CuPt-ordered In0.5Ga0.5Sb (space group R3m, rhombohedral), biaxially strained by +2.4% in the (0001) plane by PBE+D3 (remark: without LO-TO splitting) => highest zone-center phonon 201 cm-1
tetragonal Ge1 S4 Sb2 (space group I-4m2, tetragonal) by PET-OMAD-S (machine-learned potential) (remark: without LO-TO splitting) => highest zone-center phonon 227 cm-1
Mg3SbBi (space group P3m1), +1.6% biaxial strain in the (0001) plane by PBE+D3(BJ) (remark: without LO-TO splitting) => highest zone-center phonon 242 cm-1
hexagonal Ru3 Si1 Sn1 Y1 (space group P-6m2, hexagonal) by PBE (remark: without LO-TO splitting) => highest zone-center phonon 376 cm-1
trigonal Ba1 N2 Si1 (space group P3m1, trigonal) by MACE-MPA-0+D3(BJ) (machine-learned potential) (remark: without LO-TO splitting) => highest zone-center phonon 998 cm-1
trigonal Cd1 Mo1 O6 Si1 (space group P312, trigonal), +1.2% strain applied along the [1-100] axis by PBEsol (remark: without LO-TO splitting) => highest zone-center phonon 778 cm-1
B3 AlP, biaxially strained by +0.75% in the (001) plane by PET-OMAD-S (machine-learned potential) (remark: without LO-TO splitting) => highest zone-center phonon 429 cm-1 [lab value: unstrained AlP (zincblende, F-43m): zone-centre TO phonon 439.4 cm⁻¹ (single crystal)]
CoPdGe (space group P3m1) by MACE-MPA-0 (machine-learned potential) (remark: without LO-TO splitting) => highest zone-center phonon 212 cm-1